C4H7I2NSe2 (No. 9) by DFT-PBEsol -> volume 15.6 Å³ per atom